Calculated properties

Within HSE, Cd1 Pb2 Sn1 Te4 in Cccm is found to have a calculated energy band gap of 0.00 eV. Fe5SnAl4 in P4/mmm was studied in SevenNet-l3i5 (machine-learned potential), where its volume equals 12.7 Å³ per atom. Au1 Ga12 Pt1 Sr2 in I4/mmm (with the lattice vectors of Sr2PtAuAl12) was studied in GGA-PBEsol, where its density of electronic states g(E) within roughly 0.4 eV on either side of the Fermi level equals 0.294 states/eV per atom. Within MACE-MPA-0 (machine-learned potential), Al3 Mg1 Sr2 in Cm (remark: without LO-TO splitting) is found to have a highest-frequency Γ mode without LO–TO splitting of 251 1/cm.